crystal & symmetry & theory & result \\
\hline
KHI2 & No. 140 & PET-OMat-S (machine-learned potential) & average volume per atom 37.1 Å³ per atom \\
AuHf2B2 & No. 65 & r2SCAN & average DOS within approximately ±0.2 eV of the Fermi level 0.378 states/eV per atom; isotropically averaged Drude plasma energy 5.612 eV; orientationally averaged ρλ figure of merit 10.87 10⁻¹⁶ Ω m² \\